Calculated properties

## Ti5Ga2N3 (R-3m, rhombohedral), hafnium at the titanium position (site 1 of 3), 6.67% Hf doping
LDA results
DOS near E_F (about ±0.4 eV): 0.472 states/eV per atom

## BaNbP2O8 (P-3m1, trigonal), tin at the phosphorus position, 1/6 substitution
optB88-vdW results
DOS near E_F (about ±0.4 eV): 0.011 states/eV per atom

## Ta3AlB8 (P6/mmm, hexagonal)
v2-sregTM results
remark: doubtful: the average over energy may be far from the value at the Fermi level itself, and can even change the other way
DOS near E_F (about ±0.4 eV): 0.238 states/eV per atom

## Ba2PtZn2 (C2/m, monoclinic)
PBEsol results
DOS near E_F (about ±0.4 eV): 0.623 states/eV per atom

## MoCoPt14 (P4/mmm, tetragonal)
BLYP results
DOS near E_F (about ±0.4 eV): 1.234 states/eV per atom
near-E_F spin polarization: -10.66 %
maximum local spin moment: 2.026 μ_B

## Y2ScInO (P4/mmm)
r2SCAN results
DOS near E_F (about ±0.4 eV): 0.653 states/eV per atom

## Zr4AlN3 (P6_3/mmc, hexagonal)
HSE06 results
DOS near E_F (about ±0.4 eV): 0.209 states/eV per atom

## LaIrCoSi2 (I-4m2, tetragonal)
MS-PBEl results
DOS near E_F (about ±0.4 eV): 0.451 states/eV per atom

## La2AlSi2 (P4/mbm, tetragonal), neutral vacant lanthanum site, 30 atoms per supercell
PBEsol results
DOS near E_F (about ±0.4 eV): 0.435 states/eV per atom

## CrNi9Cu2 (P4/mmm, tetragonal), neutral nickel-on-chromium antisite, 48 atoms per supercell
r2SCAN results
DOS near E_F (about ±0.4 eV): 1.070 states/eV per atom
near-E_F spin polarization: -42.83 %
maximum local spin moment: 2.410 μ_B

## NbRhSi (Pnma, orthorhombic), platinum at the rhodium position, 1/8 substitution
GAM results
DOS near E_F (about ±0.4 eV): 0.435 states/eV per atom

## Pd3Se2 (Cmcm, orthorhombic), sulfur at the selenium position (8-fold site), 1/12 substitution
r2SCAN results
DOS near E_F (about ±0.4 eV): 0.591 states/eV per atom

## La3YNi8 (Cm, monoclinic), neutral vacant nickel site (site 4 of 4), 36 atoms per supercell
PBEsol results
DOS near E_F (about ±0.4 eV): 0.680 states/eV per atom

## Ti2Rh3Cu (P-3m1, trigonal), neutral titanium-on-copper antisite, 36 atoms per supercell
HSE06 results
DOS near E_F (about ±0.4 eV): 0.422 states/eV per atom

## calcite-type TiBO3 (R-3c, rhombohedral)
PBEsol+SOC results
DOS near E_F (about ±0.4 eV): 0.523 states/eV per atom
maximum local spin moment: 0.905 μ_B
magnitude of the largest atomic orbital magnetic moment: 0.047 μ_B

## fcc Co, substitutional indium, 1/27 substitution
PBEsol results
DOS near E_F (about ±0.4 eV): 1.070 states/eV per atom
near-E_F spin polarization: -60.80 %
net μ_spin per cell: 41.22 μ_B
maximum local spin moment: 1.711 μ_B

## BaAg3Sb2 (P-1, triclinic)
HSEsol results
DOS near E_F (about ±0.4 eV): 0.187 states/eV per atom

## CaRh2GeP (I4mm, tetragonal), neutral vacant calcium site, 25 atoms per supercell
LAK results
DOS near E_F (about ±0.4 eV): 0.414 states/eV per atom

## TiNb2Ru4Al (R-3m, rhombohedral), neutral carbon at an interstitial site, 32 atoms per supercell
HSE06 results
DOS near E_F (about ±0.4 eV): 0.173 states/eV per atom

## HfNbAu (P4/nmm, tetragonal), neutral hafnium-on-gold antisite, 24 atoms per supercell
r2SCAN results
DOS near E_F (about ±0.4 eV): 0.802 states/eV per atom

## Sc9ZrAl2 (P4/mmm, tetragonal)
BEEF-vdW results
DOS near E_F (about ±0.4 eV): 1.337 states/eV per atom

## PdAu (C2/m, monoclinic), neutral hydrogen at an interstitial site, 36 atoms per supercell
r2SCAN+SOC results
remark: doubtful: the average over energy may be far from the value at the Fermi level itself, and can even change the other way
DOS near E_F (about ±0.4 eV): 0.724 states/eV per atom

## Al4N2PAs (R3m), Ga substituting for Al (site 4 of 4), 1 in 16
MS1 results
DOS near E_F (about ±0.4 eV): 0.072 states/eV per atom

## CaF2-type NiSi2, titanium at the silicon position, 1/16 substitution
OFR2 results
DOS near E_F (about ±0.4 eV): 0.303 states/eV per atom